Simulation summary

At the BEEF-vdW on rev-vdW-DF2 geometries level, an ordered monolayer of the carboxylic acid C12H25NO2 (R-COOH → RCOO* + ½ H2, R = 11-aminoundecyl) on bare Ru(0001) (5.29 molecules per nm², 1 per cell) (remark: this kind of calculation missed its lab check; such changes were mostly too negative) shows a WF shift vs. uncoated substrate of -2.01 eV.

According to optB88-vdW on rev-vdW-DF2 geometries, an ordered monolayer of the carboxylic acid C7H6O2 (R-COOH → RCOO* + ½ H2, R = phenyl) on bare Ti(0001) (4.49 molecules per nm², 2 per cell) (remark: this kind of calculation missed its lab check; r2SCAN+rVV10's magnetism here may be an artefact; such changes were mostly too negative; noisy by about 0.05 eV; a carboxylate has bent over, and binds through its carbon too; without spin, though the layer may be magnetic) has a WF shift vs. uncoated substrate of -1.27 eV.

According to BEEF-vdW on rev-vdW-DF2 geometries, an ordered monolayer of the thiol C6HF5S (R-SH → RS* + H*, R = pentafluorophenyl, H* on a surface anion) on pristine m-HfO2(001) (molecules packed at 2.53 per nm², 2 to a cell) (remark: this kind of calculation missed its lab check; such changes were mostly too negative; the surface may rebuild to a lower form; includes a rearrangement of the surface) has a ΔWF upon coating (vacuum-level offset, band bending not included) of 0.66 eV.

According to optB88-vdW on rev-vdW-DF2 geometries, an ordered monolayer of the carboxylic acid C12H24O2 (R-COOH → RCOO* + ½ H2, R = undecyl) on clean Rh(111) (molecules packed at 4.6 per nm², 2 to a cell) (remark: this kind of calculation missed its lab check; such changes were mostly too negative; noisy by about 0.05 eV) has a WF shift vs. uncoated substrate of -1.50 eV.

At the BEEF-vdW on rev-vdW-DF2 geometries level, an ordered monolayer of the sulfonic acid C12H26O3S (R-SO3H → RSO3* + H*, R = dodecyl, H* on a surface anion) on uncovered β-Ga2O3 (010) surface (molecules packed at 2.91 per nm², 2 to a cell) (remark: this kind of calculation missed its lab check; such changes were mostly too negative) shows a ΔWF upon coating (vacuum-level offset, band bending not included) of -0.41 eV.

At the rev-vdW-DF2 level, an ordered monolayer of the phosphonic acid C4H11O3P (R-PO(OH)2 → RPO3H* + ½ H2, R = butyl) on unmodified RuAl (110) surface (molecules packed at 3.19 per nm², 2 to a cell) (remark: this kind of calculation missed its lab check; r2SCAN+rVV10's magnetism here may be an artefact; such changes were mostly too negative) shows a WF shift vs. uncoated substrate of -1.37 eV.

According to rev-vdW-DF2, an ordered monolayer of the alkyne C14H26 (C-H* + R-C≡CH → C-CH=CHR*, R = dodecyl) on H-covered diamond(111) with one H per top C site (molecules packed at 5.21 per nm², 2 to a cell) (remark: this kind of calculation missed its lab check; such changes were mostly too negative) has a ΔWF upon coating (vacuum-level offset, band bending not included) of -0.42 eV.

According to r2SCAN+rVV10 on rev-vdW-DF2 geometries, an ordered monolayer of the alcohol C10H5F17O (R-OH → RO* + ½ H2, R = 1H,1H,2H,2H-perfluorodecyl) on bare W(110) (3.54 molecules per nm², 1 per cell) (remark: this kind of calculation missed its lab check; such changes were mostly too negative) has a WF shift vs. uncoated substrate of -0.14 eV.

According to optB88-vdW on rev-vdW-DF2 geometries, an ordered monolayer of the phosphonic acid C18H39O3P (R-PO(OH)2 → RPO3H* + H*, R = octadecyl, H* on a surface anion) on adsorbate-free rutile-type GeO2(110) (molecules packed at 2.8 per nm², 1 to a cell) (remark: this kind of calculation missed its lab check; sensitive to the slab's thickness; such changes were mostly too negative) has a ΔWF upon coating (vacuum-level offset, band bending not included) of -2.37 eV.

At the optB88-vdW on rev-vdW-DF2 geometries level, an ordered monolayer of the carboxylic acid C11H5F17O2 (R-COOH → RCOO* + ½ H2, R = 1H,1H,2H,2H-perfluorodecyl) on clean Ag(111) (molecules packed at 2.78 per nm², 1 to a cell) (remark: this kind of calculation missed its lab check; such changes were mostly too negative; noisy by about 0.05 eV) shows a WF shift vs. uncoated substrate of 1.29 eV.

According to rev-vdW-DF2, an ordered monolayer of the carboxylic acid C5H10O2 (R-COOH → RCOO* + ½ H2, R = butyl) on uncovered β-Mo2N (001) surface (molecules packed at 5.54 per nm², 1 to a cell) (remark: this kind of calculation missed its lab check; r2SCAN+rVV10's magnetism here may be an artefact; such changes were mostly too negative) has a WF shift vs. uncoated substrate of -1.04 eV.

At the BEEF-vdW on rev-vdW-DF2 geometries level, an ordered monolayer of the carboxylic acid C11H5F17O2 (R-COOH → RCOO* + H*, R = 1H,1H,2H,2H-perfluorodecyl, H* on a surface anion) on unmodified GaN (10-10) surface (molecules packed at 2.43 per nm², 2 to a cell) (remark: this kind of calculation missed its lab check; such changes were mostly too negative) shows a ΔWF upon coating (vacuum-level offset, band bending not included) of 0.02 eV.

According to r2SCAN+rVV10 on rev-vdW-DF2 geometries, an ordered monolayer of the carboxylic acid C13H10O2 (R-COOH → RCOO* + ½ H2, R = biphenyl-4-yl) on clean Cu(100) (molecules packed at 4.51 per nm², 2 to a cell) (remark: this kind of calculation missed its lab check; such changes were mostly too negative) has a WF shift vs. uncoated substrate of -1.51 eV.

According to r2SCAN+rVV10 on rev-vdW-DF2 geometries, an ordered monolayer of the phosphonic acid C8H19O3P (R-PO(OH)2 → RPO3* + H2, R = octyl) on clean Ni(111) (molecules packed at 4.81 per nm², 1 to a cell) (remark: this kind of calculation missed its lab check; such changes were mostly too negative) has a WF shift vs. uncoated substrate of -0.97 eV.

At the r2SCAN+rVV10 on rev-vdW-DF2 geometries level, an ordered monolayer of the phosphonic acid C8H19O3P (R-PO(OH)2 → RPO3* + H2, R = octyl) on bare Ta(110) (5.21 molecules per nm², 2 per cell) (remark: this kind of calculation missed its lab check; such changes were mostly too negative) shows a WF shift vs. uncoated substrate of -3.20 eV.

At the BEEF-vdW on rev-vdW-DF2 geometries level, an ordered monolayer of the carboxylic acid C7HF5O2 (R-COOH → RCOO* + H*, R = pentafluorophenyl, H* on a surface anion) on unmodified Cu2O (111) surface (molecules packed at 2.15 per nm², 2 to a cell) (remark: this kind of calculation missed its lab check; such changes were mostly too negative; a non-stoichiometric surface may be more stable; protons moved, so the layer isn't quite the equation's product; includes a rearrangement of the surface) shows a ΔWF upon coating (vacuum-level offset, band bending not included) of 0.24 eV.